Calculated properties

reaction Ru(cymene)(tmm)(g) + 2 CH3OH(g) → Ru(s) + 7 C2H4(g) + 2 CO(g), cymene: p-cymene, tmm: trimethylenemethane by RPBE//rev-vdW-DF2 (remark: this method missed its lab check, putting depositions too far uphill) => ΔE<sub>el</sub> for the reaction 3.45 eV, ΔG at 200 °C with each gas at 1 bar -1.84 eV, ΔG at 300 °C with each gas at 1 bar -2.82 eV, ΔG at 400 °C with each gas at 1 bar -3.78 eV
reaction MoCl5(g) + 5/2 chd(g) → Mo(s) + 5/2 C6H6(g) + 5 HCl(g), chd: 1,3-cyclohexadiene by r²SCAN+rVV10//rev-vdW-DF2 (remark: this method missed its lab check, putting depositions too far uphill) => ΔE<sub>el</sub> for the reaction 0.45 eV, ΔG at 200 °C with each gas at 1 bar -2.39 eV, ΔG at 300 °C with each gas at 1 bar -2.89 eV, ΔG at 400 °C with each gas at 1 bar -3.38 eV